Computed values

PbSi4C5 (space group I-4) by GGA-PBEsol → formation enthalpy 0.12 eV per atom
tetragonal ordered Hf0.5Ti0.5N (space group P4/mmm) by GGA-PBE → lowest ω_opt(Γ) (< 0 if imaginary) 204.6 cm⁻¹
CuGaC (space group F-43m) by PET-OMAD-S (machine-learned potential) (remark: without LO-TO splitting) → highest-frequency Γ mode without LO–TO splitting 271 cm⁻¹
trigonal AuIn2 (space group P-3m1) by GGA-PBEsol → formation enthalpy -0.14 eV per atom [experiment: AuIn2 (Fm-3m): formation enthalpy -0.26 eV/atom (298.15 K)]
rhombohedral ordered CdGe0.5Si0.5O3 (space group R3), +2.4% uniaxial strain along [0001], other dimensions held by GGA-PBEsol → E_strained − E_unstrained 4.609 meV atom⁻¹, applied uniaxial stress (σ > 0 for tension) 5.536 GPa
trigonal ordered WSe1.5Te0.5 (space group P3m1), +1% biaxial strain in the (0001) plane by HSE06@PBE → theoretical energy band gap 1.12 eV
Sr2GeVO6 (space group P-3m1) by GGA-PBEsol → maximum spin magnetic moment on a single atom 0.761 μ_B
rhombohedral TiTaCSi (space group R3m), at 6 GPa by LAK → electronic DOS in a window of about ±0.2 eV centered on the Fermi energy 0.507 states/eV per atom, mean Fermi velocity ⟨vF⟩ 5.002 10⁵ m/s